Simulation summary

A Pt atom (in C2H6Pt; bonded to 2 C, and to 3 Ru of the surface) of reacted Pt(MeCp)Me3 (split into C2H6Pt (on Ru), C6H7 (on Ru) and CH3 (on Ru)) on uncovered (0001) face of ruthenium (surface coverage 0.99 nm⁻²) was studied in r2SCAN+rVV10 (remark: other products may be lower), where its bond length Pt-C equals 2.05 Å, its shortest bond length Pt-Ru (to the surface) equals 2.52 Å, its longest bond length Pt-Ru (to the surface) equals 2.97 Å and its height above the adsorbate-free surface's top heavy atom equals 2.1 Å.